DFT results

When an O atom (neighbours Ga at 1.96 Å (which has 5 O), Zn at 1.97 Å (4 O), In at 2.11 Å (6 O), In at 2.23 Å (6 O)) in amorphous InGaZnO4 (defect-free, quenched sample 2, 1 eV broadening, energy scale calibrated to ZnO's measured peak) is calculated with r2SCAN with a full core hole (remark: such values missed their lab check; a learned potential made the glass), the O K-edge onset energy (σ = 0.25 Mb) is 532.35 eV, the center of gravity of the O K-edge absorption from 528 to 548 eV is 538.60 eV, the O K-edge XAS peak position (1st of 2 peaks) is 534.5 eV and the photon energy of O K-edge absorption peak 2 of 2 is 538.8 eV.